Relaxed structures from a DFT study of S on As's site at the As core of the 30° Shockley partial in AlAs (F-43m)

They can include metastable forms and reference structures, such as a clean host or a free molecule. Learned potentials proposed many of the starting structures, and made any amorphous part.

The defect in the dipole's cell (Al288As287S, net moment 1 μB), relaxed in r2SCAN:
576
Lattice="21.4726 -19.6914 0.9582 20.3661 19.6914 -0.876 0 0 16.0645" pbc="T T T"
As 12.515 9.411 -0.376
Al 14.851 10.222 -0.255
Al 28.775 10.272 -0.314
As 17.213 6.135 -0.205
As 24.19 6.139 -0.173
Al 19.537 6.95 -0.172
Al 26.498 6.966 -0.23
As 19.518 9.41 -0.187
As 26.473 9.422 -0.233
Al 21.839 10.23 -0.181
As 14.879 12.688 -0.232
Al 17.214 13.504 -0.155
Al 24.168 13.516 -0.179
As 21.946 2.857 -0.091
Al 17.269 3.676 -0.136
Al 24.253 3.683 -0.117
As 21.849 12.69 -0.147
As 17.278 15.966 -0.068
As 24.208 15.974 -0.102
Al 15.094 0.403 0.036
Al 22.069 0.401 0.031
Al 19.615 16.801 -0.04
As 12.789 -0.431 0.096
Al 26.912 -2.869 0.227
Al 12.955 -2.879 0.259
As 29.343 -6.96 0.384
As 10.654 -3.675 0.429
As 31.689 -3.604 0.375
Al 10.699 -6.134 0.454
Al 31.671 -6.098 0.476
As 8.4 -6.975 0.592
Al 6.157 -2.882 0.699
Al 34.047 -2.857 0.814
As 6.348 -0.422 0.849
Al 4.053 0.418 0.945
As 41.267 -0.427 1.078
Al 38.98 0.415 1.129
As 34.257 -0.398 1.197
As 4.261 2.874 1.204
Al 6.625 3.656 1.271
As 6.666 6.126 1.378
Al 34.578 3.771 1.466
As 34.593 6.212 1.506
Al 9.007 6.92 1.55
Al 11.348 10.252 1.609
As 11.387 2.775 1.678
As 32.259 3.045 1.661
As 13.691 6.109 1.71
Al 29.951 7.028 1.654
As 29.938 9.472 1.674
Al 13.729 3.638 1.787
Al 27.708 3.701 1.827
As 20.708 6.134 1.843
As 27.662 6.158 1.773
Al 16.025 6.936 1.789
Al 23.023 6.955 1.834
As 16.019 9.402 1.765
As 22.999 9.413 1.823
Al 18.349 10.222 1.819
Al 25.313 10.237 1.784
As 25.312 12.694 1.819
As 18.453 2.859 1.89
As 25.416 2.862 1.897
Al 20.769 3.676 1.903
As 18.37 12.685 1.853
Al 20.697 13.51 1.871
Al 23.083 16.809 1.932
As 23.26 -0.423 2.04
As 30.121 -0.424 1.998
Al 18.578 0.404 2.034
Al 25.56 0.407 2.01
As 20.756 15.971 1.956
As 16.267 -0.415 2.063
Al 11.627 0.354 2.108
Al 32.264 0.675 2.107
As 18.766 -16.815 2.202
Al 21.087 -15.987 2.169
As 21.149 -13.526 2.246
Al 21.143 -6.149 2.248
As 21.084 -3.693 2.177
Al 16.415 -2.869 2.192
Al 23.399 -2.878 2.183
Al 16.54 -12.68 2.302
Al 23.475 -12.709 2.258
As 16.537 -10.229 2.326
As 23.497 -10.247 2.283
Al 18.852 -9.418 2.282
Al 25.827 -9.44 2.328
As 18.827 -6.962 2.262
As 25.819 -6.975 2.298
Al 14.171 -6.145 2.333
As 14.112 -3.691 2.274
As 28.107 -3.69 2.277
Al 30.435 -2.859 2.327
Al 11.884 -9.403 2.441
Al 28.146 -6.156 2.369
As 30.499 -10.288 2.469
As 32.841 -6.955 2.515
As 11.857 -6.947 2.453
Al 9.551 -2.912 2.499
S 9.564 -0.605 2.521
Al 7.255 -6.173 2.623
Al 35.186 -6.174 2.724
As 7.259 -3.718 2.696
As 35.242 -3.707 2.808
Al 37.601 -2.897 2.905
Al 7.512 0.379 2.889
As 2.892 -0.418 2.95
Al 0.589 0.415 3.018
As 37.818 -0.438 3.113
Al 35.543 0.403 3.185
As 7.816 2.809 3.292
As 35.683 2.87 3.435
Al 33.434 7.021 3.527
Al 10.177 3.585 3.626
As 10.179 6.071 3.596
As 12.514 9.408 3.642
Al 31.107 3.85 3.676
As 31.103 6.273 3.66
Al 12.509 6.927 3.696
Al 28.778 10.258 3.701
As 14.94 2.846 3.831
As 28.866 2.88 3.834
As 17.209 6.129 3.811
As 24.19 6.139 3.84
Al 19.535 6.946 3.844
Al 26.496 6.969 3.785
As 19.516 9.406 3.829
As 26.471 9.423 3.782
Al 14.848 10.225 3.762
Al 21.838 10.227 3.836
As 14.872 12.695 3.787
Al 24.167 13.512 3.844
As 21.945 2.857 3.92
Al 17.268 3.67 3.88
Al 24.248 3.682 3.897
As 21.848 12.687 3.871
Al 17.208 13.506 3.863
As 24.209 15.972 3.925
As 19.782 -0.42 4.037
Al 22.082 0.401 4.029
Al 28.961 0.415 3.995
As 17.266 15.969 3.956
Al 19.604 16.803 3.975
As 26.685 -0.427 4.053
Al 15.089 0.396 4.066
As 22.235 -16.814 4.168
Al 17.626 -15.985 4.226
Al 24.572 -15.994 4.177
As 17.6 -3.694 4.195
As 24.58 -3.702 4.213
Al 19.906 -2.874 4.17
As 12.771 -0.435 4.173
As 17.676 -13.524 4.295
As 24.634 -13.532 4.266
Al 19.995 -12.704 4.261
Al 26.971 -12.726 4.333
As 26.999 -10.256 4.35
As 20.008 -10.244 4.287
Al 15.375 -9.418 4.34
Al 22.329 -9.429 4.287
As 15.35 -6.967 4.323
As 22.312 -6.97 4.264
Al 24.636 -6.162 4.292
Al 17.659 -6.149 4.266
Al 12.962 -2.888 4.297
Al 26.899 -2.878 4.252
As 13.062 -10.229 4.418
As 29.343 -6.96 4.402
As 31.7 -3.614 4.396
Al 29.333 -9.441 4.454
Al 10.703 -6.157 4.491
Al 31.674 -6.108 4.493
As 10.664 -3.692 4.524
As 8.4 -6.986 4.615
Al 6.161 -2.893 4.754
Al 34.069 -2.88 4.812
As 6.375 -0.432 4.909
Al 4.063 0.413 4.973
As 41.232 -0.423 5.083
Al 32.228 0.677 5.084
As 34.368 -0.437 5.184
Al 38.935 0.415 5.155
As 4.261 2.87 5.226
Al 6.617 3.659 5.297
As 6.665 6.127 5.388
Al 34.583 3.768 5.461
As 34.592 6.209 5.514
As 32.272 3.027 5.642
Al 9.005 6.923 5.571
Al 11.347 10.253 5.627
As 11.395 2.775 5.709
As 13.694 6.111 5.73
Al 29.944 7.027 5.691
As 29.938 9.465 5.697
Al 13.736 3.641 5.81
Al 27.694 3.704 5.833
As 27.655 6.157 5.788
Al 16.028 6.938 5.806
Al 23.024 6.949 5.85
As 16.019 9.403 5.779
As 22.993 9.405 5.84
Al 18.349 10.221 5.834
Al 25.307 10.221 5.804
As 25.298 12.673 5.841
As 18.464 2.859 5.902
As 25.405 2.86 5.911
Al 20.778 3.676 5.919
As 20.709 6.132 5.858
As 18.368 12.683 5.867
Al 20.693 13.507 5.887
As 16.337 -0.426 6.044
As 30.227 -0.387 5.987
Al 18.627 0.406 6.032
Al 25.522 0.405 6.042
As 20.744 15.968 5.968
Al 23.066 16.808 5.951
As 23.232 -0.428 6.059
As 18.754 -16.815 6.223
Al 21.079 -15.988 6.186
As 21.078 -3.695 6.192
Al 16.445 -2.88 6.201
Al 23.392 -2.882 6.2
Al 11.646 0.362 6.248
As 21.144 -13.527 6.262
Al 16.538 -12.682 6.315
Al 23.471 -12.708 6.273
As 16.534 -10.231 6.34
As 23.495 -10.246 6.299
Al 18.849 -9.42 6.297
Al 25.826 -9.438 6.348
As 18.824 -6.964 6.277
As 25.821 -6.971 6.316
Al 14.192 -6.173 6.341
Al 21.14 -6.152 6.264
As 14.153 -3.721 6.276
As 28.118 -3.677 6.292
Al 30.448 -2.833 6.337
Al 11.9 -9.457 6.444
As 11.894 -7.02 6.44
Al 28.15 -6.147 6.387
As 30.498 -10.287 6.486
As 32.838 -6.955 6.535
Al 9.546 -3.009 6.64
Al 7.241 -6.209 6.65
Al 35.179 -6.161 6.746
As 7.236 -3.768 6.742
As 35.221 -3.69 6.844
Al 37.577 -2.881 6.925
As 2.857 -0.417 6.949
Al 0.566 0.418 7.012
Al 7.369 0.419 7.03
As 37.73 -0.416 7.139
As 9.551 -0.614 7.283
Al 35.435 0.453 7.272
As 7.783 2.847 7.328
As 35.654 2.904 7.464
Al 33.432 6.997 7.549
Al 10.171 3.59 7.648
As 10.176 6.076 7.613
Al 31.102 3.768 7.684
As 31.112 6.212 7.667
Al 12.507 6.932 7.712
As 12.513 9.411 7.658
Al 28.772 10.243 7.723
As 14.971 2.853 7.843
As 28.842 2.887 7.839
As 17.22 6.139 7.827
Al 26.495 6.955 7.809
As 19.516 9.409 7.846
As 26.468 9.407 7.802
Al 14.848 10.226 7.776
As 14.873 12.693 7.798
As 21.949 2.855 7.94
Al 17.288 3.682 7.894
Al 24.253 3.679 7.92
As 24.187 6.134 7.86
Al 19.542 6.951 7.861
Al 21.837 10.226 7.853
As 21.839 12.684 7.888
Al 17.207 13.507 7.874
Al 24.155 13.505 7.863
As 24.179 15.962 7.943
As 26.712 -0.418 8.044
Al 29 0.443 7.959
As 17.263 15.969 7.96
Al 19.596 16.804 7.987
As 12.998 -0.469 8.13
As 19.782 -0.419 8.065
Al 15.242 0.408 8.057
Al 22.08 0.399 8.059
As 22.228 -16.813 8.183
Al 17.608 -15.981 8.245
Al 24.564 -15.99 8.198
As 17.607 -3.697 8.217
As 24.58 -3.697 8.228
Al 19.911 -2.874 8.19
As 17.669 -13.52 8.314
As 24.631 -13.529 8.279
Al 19.988 -12.702 8.277
As 20.004 -10.242 8.304
Al 22.326 -9.428 8.303
As 15.353 -6.977 8.346
As 22.31 -6.968 8.28
Al 17.661 -6.153 8.286
Al 24.634 -6.158 8.308
Al 13.019 -2.931 8.3
Al 26.9 -2.871 8.265
Al 26.973 -12.736 8.354
As 13.061 -10.251 8.443
As 26.999 -10.264 8.367
Al 15.372 -9.429 8.36
As 29.341 -6.96 8.419
As 31.691 -3.607 8.413
Al 29.331 -9.44 8.471
Al 10.752 -6.309 8.49
Al 31.669 -6.097 8.51
As 10.783 -3.903 8.502
As 8.406 -7.011 8.633
Al 6.118 -2.887 8.771
Al 34.046 -2.822 8.853
As 6.179 -0.425 8.975
Al 3.931 0.432 9.015
As 41.228 -0.422 9.081
Al 38.94 0.416 9.141
As 34.202 -0.372 9.236
As 4.238 2.881 9.251
Al 6.61 3.654 9.341
As 6.66 6.125 9.42
Al 34.542 3.762 9.509
As 34.585 6.207 9.547
Al 9.003 6.923 9.591
Al 11.346 10.257 9.643
As 11.447 2.807 9.703
As 32.236 3.022 9.67
As 13.71 6.133 9.741
Al 29.952 7.009 9.694
As 29.943 9.448 9.708
As 9.617 -0.631 9.849
Al 13.767 3.67 9.817
As 27.662 6.144 9.808
Al 16.039 6.952 9.821
As 16.022 9.414 9.796
Al 25.311 10.226 9.819
As 18.47 2.863 9.922
As 25.417 2.857 9.934
Al 20.781 3.679 9.938
Al 27.715 3.688 9.875
As 20.713 6.136 9.876
Al 23.028 6.952 9.869
As 22.997 9.408 9.857
Al 18.35 10.228 9.851
As 18.362 12.688 9.884
As 25.308 12.679 9.851
Al 20.686 13.509 9.904
As 30.08 -0.433 9.972
As 20.726 15.968 9.986
Al 23.044 16.805 9.968
As 16.358 -0.421 10.096
As 23.252 -0.424 10.08
Al 11.814 0.385 10.078
Al 18.642 0.409 10.072
Al 25.553 0.401 10.053
As 18.747 -16.815 10.233
Al 21.069 -15.984 10.199
As 21.08 -3.692 10.214
Al 16.456 -2.877 10.225
Al 23.395 -2.879 10.219
As 21.141 -13.524 10.276
Al 16.53 -12.684 10.338
Al 23.467 -12.708 10.289
As 23.491 -10.247 10.314
Al 18.847 -9.419 10.317
As 18.824 -6.963 10.3
As 25.812 -6.979 10.331
Al 21.14 -6.15 10.283
As 14.169 -3.724 10.31
As 28.095 -3.696 10.309
Al 30.415 -2.841 10.348
Al 32.211 0.67 10.332
As 16.532 -10.231 10.364
Al 25.822 -9.442 10.363
Al 14.197 -6.177 10.365
Al 28.139 -6.158 10.403
As 30.497 -10.286 10.502
Al 11.907 -9.477 10.48
As 11.909 -7.048 10.493
As 32.84 -6.951 10.548
Al 9.596 -3.032 10.458
Al 7.252 -6.191 10.657
As 7.266 -3.745 10.728
Al 35.183 -6.163 10.756
As 35.238 -3.699 10.84
Al 37.593 -2.887 10.938
Al 7.544 0.34 10.939
As 2.773 -0.422 10.987
Al 0.504 0.423 11.045
As 37.812 -0.431 11.143
Al 35.517 0.379 11.231
As 7.834 2.79 11.329
As 35.663 2.859 11.47
As 10.185 6.069 11.621
Al 33.432 7.016 11.578
Al 10.2 3.578 11.654
Al 31.141 3.832 11.715
As 31.105 6.262 11.7
Al 12.511 6.935 11.725
As 12.515 9.415 11.672
Al 28.781 10.247 11.733
As 17.22 6.139 11.842
Al 26.502 6.962 11.821
As 26.473 9.415 11.816
Al 14.849 10.231 11.793
As 14.87 12.699 11.817
As 14.966 2.859 11.858
As 28.89 2.861 11.867
Al 17.284 3.681 11.91
Al 24.254 3.678 11.936
As 24.193 6.135 11.876
Al 19.542 6.952 11.877
As 19.518 9.411 11.861
Al 21.838 10.229 11.867
As 21.844 12.687 11.9
Al 17.205 13.509 11.896
Al 24.161 13.512 11.87
As 24.197 15.968 11.941
Al 28.992 0.386 12.019
As 21.949 2.857 11.959
As 17.259 15.971 11.988
Al 19.593 16.805 12.012
As 12.893 -0.439 12.135
As 19.789 -0.416 12.101
As 26.694 -0.425 12.091
Al 15.166 0.407 12.069
Al 22.091 0.402 12.082
As 22.211 -16.809 12.2
Al 24.549 -15.982 12.216
As 17.607 -3.69 12.247
As 24.576 -3.701 12.249
Al 19.912 -2.872 12.214
Al 17.601 -15.989 12.259
As 17.67 -13.526 12.33
As 24.626 -13.522 12.298
Al 19.988 -12.705 12.295
As 20.004 -10.244 12.322
Al 22.325 -9.429 12.321
As 22.309 -6.969 12.299
Al 24.633 -6.161 12.326
Al 17.661 -6.146 12.31
Al 12.985 -2.896 12.295
Al 26.895 -2.874 12.285
Al 26.968 -12.727 12.373
As 26.999 -10.256 12.384
Al 15.375 -9.418 12.384
As 15.353 -6.967 12.376
As 29.346 -6.956 12.433
As 31.705 -3.594 12.419
As 13.065 -10.235 12.486
Al 29.333 -9.437 12.487
Al 10.733 -6.217 12.488
Al 31.673 -6.089 12.523
As 10.724 -3.786 12.476
As 8.412 -7.001 12.64
Al 6.141 -2.871 12.764
Al 34.083 -2.858 12.854
As 6.227 -0.412 12.894
Al 32.283 0.669 12.929
Al 3.965 0.426 12.977
As 41.218 -0.422 13.138
Al 38.927 0.413 13.193
As 4.249 2.877 13.249
As 34.419 -0.445 13.273
Al 6.627 3.635 13.325
As 6.666 6.112 13.421
Al 34.571 3.767 13.501
As 34.598 6.211 13.56
Al 9.007 6.916 13.597
As 11.439 2.807 13.721
As 32.286 2.999 13.692
Al 29.952 7.027 13.726
As 29.94 9.469 13.736
Al 11.346 10.255 13.657
As 9.46 -0.555 13.76
Al 13.752 3.667 13.832
As 13.708 6.132 13.756
As 27.663 6.153 13.823
Al 16.037 6.95 13.835
As 16.025 9.412 13.81
Al 25.311 10.23 13.832
As 18.459 2.862 13.94
As 25.419 2.86 13.949
Al 27.716 3.694 13.858
As 20.71 6.134 13.892
Al 23.026 6.953 13.882
As 22.997 9.409 13.871
Al 18.353 10.227 13.866
As 18.372 12.688 13.899
As 25.307 12.683 13.862
Al 20.696 13.511 13.917
As 30.287 -0.364 14.018
Al 20.775 3.677 13.954
As 20.75 15.971 13.999
Al 23.075 16.809 13.973
As 16.297 -0.413 14.115
As 23.247 -0.424 14.11
Al 11.633 0.359 14.088
Al 18.6 0.407 14.088
Al 25.545 0.404 14.084
Al 21.067 -15.985 14.22
As 21.08 -3.692 14.235
Al 16.428 -2.868 14.242
Al 23.395 -2.879 14.238
As 18.745 -16.816 14.251
As 21.142 -13.524 14.295
Al 23.469 -12.705 14.309
As 23.496 -10.243 14.332
Al 18.851 -9.416 14.335
As 18.825 -6.961 14.319
As 25.824 -6.968 14.347
Al 21.141 -6.149 14.301
As 14.13 -3.695 14.321
As 28.125 -3.674 14.32
Al 16.539 -12.678 14.353
As 16.536 -10.227 14.383
Al 25.827 -9.435 14.38
Al 14.179 -6.148 14.382
Al 28.152 -6.143 14.416
Al 9.538 -2.859 14.443
Al 30.448 -2.802 14.353
As 30.498 -10.291 14.516
Al 11.891 -9.42 14.501
As 11.873 -6.972 14.512
As 32.838 -6.951 14.564
Al 7.249 -6.181 14.66
As 7.263 -3.741 14.728
Al 35.181 -6.169 14.782
As 35.231 -3.703 14.878
Al 7.546 0.368 14.89
Al 37.585 -2.884 14.966
As 2.862 -0.418 15
Al 0.573 0.418 15.063
As 37.775 -0.423 15.202
Al 35.491 0.448 15.293
As 7.809 2.811 15.345
As 35.671 2.901 15.494
Al 10.172 3.583 15.647
As 10.182 6.071 15.64
Al 33.432 7.018 15.582
Al 31.123 3.766 15.697
As 31.12 6.214 15.709
Al 12.509 6.931 15.74
As 14.946 2.855 15.876
As 28.861 2.89 15.879
Al 29.054 0.446 15.976
As 19.763 -0.417 16.111
As 26.757 -0.414 16.09
As 22.23 -16.811 16.211
Al 24.568 -15.99 16.222
Al 19.899 -2.872 16.228
Al 17.62 -15.98 16.28
As 17.678 -13.52 16.347
As 24.634 -13.528 16.313
Al 19.995 -12.701 16.312
As 20.011 -10.241 16.337
Al 22.331 -9.426 16.337
As 22.317 -6.966 16.314
Al 24.641 -6.155 16.34
Al 17.653 -6.144 16.323
As 17.59 -3.688 16.258
As 24.591 -3.693 16.262
Al 26.976 -12.736 16.379
As 27.001 -10.263 16.397
Al 15.369 -9.412 16.396
As 15.34 -6.959 16.387
As 13.054 -10.223 16.491
Al 29.334 -9.442 16.5
